First-principles data

When AcLaTl2Te2Se2 in P2/m is calculated with rSCAN (remark: doubtful: it includes the strain energy of another functional's geometry), the formation energy referenced to the P2/m phases of AcLaTl2Se4 and AcLaTl2Te4 is 31.94 meV atom⁻¹.